Simulation summary

- ScP2S4I [P4/mmm, no. 123]: r²SCAN mean atomic volume 25 Å3/atom
- HfSi3C4 [P3m1, no. 156]: HSE06 calculated band gap 1.6 eV
- ordered InP0.4As0.6 [Imm2, no. 44]: rSCAN hole conductivity effective mass (directional harmonic mean) 0.074 m₀
- HfTaS2Te2, nanosheet: r²SCAN calculated band gap 0.0 eV
- NbRu [Cmmm]: r²SCAN enthalpy of formation -0.1 eV atom⁻¹
- In4AsN3 [P-43m, no. 215], +1.5% uniaxial strain along [001], other dimensions held: PBE mean nearest-neighbor separation 2.290 Å, minimum first-shell distance around As 2.530 Å, first-shell As bond distance (max.) 2.530 Å
- Ca2Ni2Zn [C2/c]: PBE unit-cell edge length a 9.358 Å, unit-cell parameter b 5.526 Å, cell length c 7.687 Å, conventional unit-cell parameter β 102.8 deg
- NaSnFe2F9 [C2/c, no. 15]: PBE+U total magnetic moment per atom 0.0 μB/atom
- PbTaCSn [R3m, no. 160]: vdW-DF-C09 (remark: doubtful: it includes the strain energy of another functional's geometry) enthalpy of formation 0.3 eV atom⁻¹
- BiVC2 [P63mc, no. 186], -1.2% biaxial strain in the (0001) plane: PBE+D3(BJ) mean atomic volume 16 Å3/atom
- InGaAl2Sb4 [Pm, no. 6]: PBE+D4 enthalpy of formation -0.1 eV atom⁻¹
- Nb3TiO8 [C222, no. 21]: PBEsol mass density 5.446 g cm⁻³, mean nearest-neighbor separation 1.981 Å, unit-cell edge length a 5.618 Å, unit-cell parameter b 8.779 Å, cell length c 5.620 Å, average Ti-site bond length (6 nearest neighbors) 2.000 Å
- TiTaO4 [P-421m, no. 113], -2.25% biaxial strain in the (001) plane: r²SCAN out-of-plane strain normal to (001) 2.260 %
- ordered Sn0.5Si0.5O2 [P2, no. 3]: PBE+D3(BJ) enthalpy of formation -1.9 eV atom⁻¹
- Ta2Mo [P-3m1, no. 164]: PBE calculated band gap 0.0 eV
- GeBi2STe3 [R3m, no. 160]: LDA mean atomic volume 29 Å3/atom
- InAlAsSb [R3m, no. 160]: PBE mass density 4.708 g cm⁻³, mean nearest-neighbor separation 2.585 Å, unit-cell edge length a 4.395 Å, cell length c 21.41 Å, average Al-site bond length (4 nearest neighbors) 2.639 Å
- WMo [R-3m], at 6 GPa: LDA (remark: doubtful: the k-mesh, or the interpolation on it, may be too coarse) DOS within ~0.2 eV of EF 0.780 states/eV per atom, mean magnitude of the group velocity on the Fermi surface 6.889 10⁵ m/s
- Ge3CO8 [C2, no. 5]: MACE-MPA-0 (machine-learned potential) enthalpy of formation -1.6 eV atom⁻¹
- SnSi4C5 [Imm2], +0.5% biaxial strain in the (001) plane: PBEsol (remark: doubtful) orientationally averaged electronic relative permittivity εr,∞ 7.758, isotropically averaged refractive index n(λ → ∞) 2.785
- CuIn4 [I4/mmm, no. 139], +3% uniaxial strain along [001]: PET-MAD-S 1.6 (machine-learned potential) (remark: doubtful: it relaxed to a cell whose proportions differ from the given one's by over 8%) mean atomic volume 23 Å3/atom
- α-PbO2-type magnesium hydride, +1% biaxial strain in the (001) plane: PBE hole conductivity effective mass (directional harmonic mean) 1.057 m₀, energy relative to the unstrained structure 0.507 meV atom⁻¹, direction-averaged in-plane stress σip (positive for tension) 0.968 GPa
- gamma-SnF2 [P41212], +4.5% uniaxial strain along [001], other dimensions held: PET-OMat-S (machine-learned potential) energy relative to the unstrained structure 2.225 meV atom⁻¹, uniaxial stress (tension positive) 0.705 GPa
- O3-NaVS2 [R-3m]: PBEsol (remark: not the ground state) enthalpy of formation -1.0 eV atom⁻¹
- Pb3ZrTi2O9 [Pm]: revPBE (remark: doubtful: it includes the strain energy of another functional's geometry) enthalpy of formation -2.3 eV atom⁻¹
- Ni6GaBi [Pmm2, no. 25], +3% biaxial strain in the (010) plane: PBE first-shell Ni bond distance (max.) 2.887 Å, out-of-plane strain normal to (010) -2.697 %
- Na2SrCdSb2 [Pmc21]: PET-MAD-S 1.6 (machine-learned potential) enthalpy of formation -0.8 eV atom⁻¹
- C5SiN8 [I-4, no. 82]: PBEsol mean atomic volume 6 Å3/atom
- titania (TiO2) [P6222, no. 180], +1% biaxial strain in the (10-10) plane: PBE calculated smallest direct gap 3.342 eV [expt.: unstrained TiO2 (anatase, I41/amd): smallest direct gap = 3.5 eV]
- ordered AlP0.5As0.5 [P3m1, no. 156], on the lattice of Ga2PAs: RPBE calculated smallest direct gap 1.963 eV
- Ag2GaAlO4 [P-3m1, no. 164]: PBEsol mass density 6.817 g cm⁻³, mean nearest-neighbor separation 1.992 Å, unit-cell edge length a 2.934 Å, cell length c 12.30 Å, average Ag-site bond length (2 nearest neighbors) 2.089 Å
- CaBaZr2O6 [P4mm, no. 99]: PBE mass density 5.100 g cm⁻³, mean nearest-neighbor separation 2.178 Å, unit-cell edge length a 4.167 Å, cell length c 8.547 Å, minimum pair distance r_min around Zr sites 1.991 Å